Pb2ZnSeF4 (Pmn2_1) by r2SCAN → shear modulus 21 GPa, modulus of elasticity 57 GPa